First-principles data

formula  space group  system  theory  remark  net spin moment [μB per atom]
VFePd3Ni3  P-4m2  -  PW91  -  0.64
β-FeB  Pnma  (001) surface, 6.0 Å film  PBEsol  -  0.91
Mg2CdCu3O6  Cm  -  PBE  -  0.21
Ti2FeCo2Ga  Cmcm  -  r2SCAN  doubtful  0.52
MnCo2Ni  Pmm2  -  PBE  -  1.39
NiClBr  R3m  -  r2SCAN  -  0.67
VOClBr  Imm2  -  vdW-DF-C09  -  0.25
MnFe3  Cmmm  (010) slab, t_film = 3.9 Å  LDA  doubtful  1.62